According to RPBE//r2SCAN+rVV10, the etch step *OH + *OH → *O + H2O(g) (H2O forming from OH and a neighbouring OH; once the site has reacted with 2 HF) on bare TiO₂ anatase (101) (1.16 nm² cell) (remark: not checked against measurements; the initial surface may have a lower form) has a reaction energy including product desorption of 0.42 eV and a ΔE_rxn (to adsorbed products) of 0.31 eV.

According to rev-vdW-DF2, the reaction Ti(N(CH3)2)* → Ti* + N(CH3)2* on Si-terminated TiSi(210) (axes b < c < a) (remark: this method puts whole depositions too far uphill) has a ΔE_rxn (species adsorbed separately) of 0.88 eV.